Calculated properties

* La2Mn2O3Se2 (I4/mmm), (100) surface, 4.0 Å film: PBEsol (remark: not the ground state) largest atomic spin magnetic moment 4.102 Bohr magnetons
* Ag2Cu3Al2 (R3m, rhombohedral), neutral vacant Al site (next to 6 Al and 6 Cu), cell size N_atoms = 28: r2SCAN (remark: doubtful: the cell, or its vacuum, may be too small for this result) average outward movement of the atoms coordinating the defect site -0.001 Å
* Nb2Rh (I4/mcm, tetragonal), (100) surface, 12.4 Å thick: LDA (remark: doubtful: it includes the strain energy of another functional's geometry) surface energy γ 2.69 J m⁻²
* Mg2C3 (Pnnm, orthorhombic), (001) surface, 7.4 Å thick: MS-PBEl surface energy γ 1.01 J m⁻²
* TaNb2C3 (C2/m, monoclinic), O replacing C (site 1 of 2), 1-in-18 replacement: r2SCAN (remark: doubtful) energy of substitution -2.80 eV
* ScAg8 (I4/mmm, tetragonal): PBEsol (remark: without LO-TO splitting) ω_max(Γ) 207 1/cm
* RbZnP (P-6m2), (11-20) surface, 8.1 Å film: r2SCAN+D3(BJ) ionisation energy 3.50 eV
* PtNi2 (Cmcm, orthorhombic), (010) surface, 11.0 Å thick: r2SCAN+rVV10 calculated bandgap energy 0.00 eV
* Pb2O3 (P2_1/c, monoclinic), (001) surface, 14.4 Å thick: HSE06 surface energy γ 0.62 J m⁻²
* Ta2WCo9 (P-3m1): PBEsol unit cell dimension a 5.056 Å, cell parameter along the c axis 6.193 Å, calculated density 13.03 g/cc, average nearest-neighbour interatomic distance 2.508 Å, smallest interatomic separation 2.501 Å
* Pd5Cu4 (I4/mmm, tetragonal): MEAM (force field) (remark: without LO-TO splitting) ω_max(Γ) 211 1/cm
* L12 Fe3Ga, Mo replacing Ga, 1-in-8 replacement: r2SCAN (remark: doubtful) unit cell dimension a 3.647 Å, average bond length at the dopant site (12 nearest neighbors) 2.614 Å, atomic volume change ΔΩ/Ω0 0.475 %
* Ti3Ru2Sn3 (P-62m, hexagonal), neutral Ru-on-Ti antisite, cell size N_atoms = 24: r2SCAN+SOC N(E) within ~0.4 eV of EF 0.582 states/eV per atom
* YHfNi (P4/nmm), neutral Y interstitial, 24-atom cell: PBEsol N(E) within ~0.4 eV of EF 0.808 states/eV per atom
* Pd5Ni2 (I4/mmm, tetragonal), (100) surface, 6.7 Å thick: r2SCAN (remark: doubtful: it includes the strain energy of another functional's geometry) surface energy γ 1.84 J m⁻²
* CrPd4 (I4/m, tetragonal), (110) surface, 4.3 Å thick: PBEsol (remark: not the ground state) N(E) within ~0.2 eV of EF 1.247 states/eV per atom, spin polarization near the Fermi level 53.42 %, largest atomic spin magnetic moment 2.987 Bohr magnetons